With HSE06, we obtain for F at the O position complexed with an O-site vacancy in alpha-quartz SiO<sub>2</sub> (net magnetization 0 μB (q = +1), 1 μB (q = 0)) (remark: such energies were too low in their lab check) a vertical emission energy if radiative (electron capture at charge +1) of 0.39 eV, a vertical photoionization energy (electron release from charge 0) of 4.91 eV, a vertical emission energy if radiative (hole capture at charge 0) of 2.91 eV and a vertical photoionization energy (hole release from charge +1) of 7.43 eV. Calculations on Pt at an interstitial site in alpha-Al<sub>2</sub>O<sub>3</sub> (No. 167) (net magnetization 1 μB (q = +3), 0 μB (q = +2)) with r2SCAN (remark: the same atoms are lower as another defect; a lower electronic state was found; such energies were too low in their lab check) yield a vertical emission energy if radiative (electron capture at charge +3) of 3.48 eV, a vertical photoionization energy (electron release from charge +2) of 6.59 eV, a vertical emission energy if radiative (hole capture at charge +2) of 0.56 eV and a vertical photoionization energy (hole release from charge +3) of 3.67 eV. With HSE06, we obtain for Be at the Zr position in monoclinic ZrO<sub>2</sub> (No. 14) (net magnetization 1 μB (q = -1), 0 μB (q = -2)) (remark: it has rearranged away from the named sites; one charge is never the lowest (negative U); such energies were too low in their lab check) a vertical emission energy if radiative (electron capture at charge -1) of 2.79 eV. Calculations on Ni at the Mg position in rock salt MgO (net magnetization 1 μB (q = +1), 2 μB (q = 0)) with r2SCAN (remark: such energies were too low in their lab check) yield a vertical emission energy if radiative (electron capture at charge +1) of 3.61 eV and a vertical photoionization energy (hole release from charge +1) of 2.09 eV.